{"formula": "Ga3InSe4", "case": "Ge-for-In substitution in a sheet, site fraction 1/4", "xc": "PET-OMat-S (machine-learned potential)", "substitution energy [eV]": 0.71}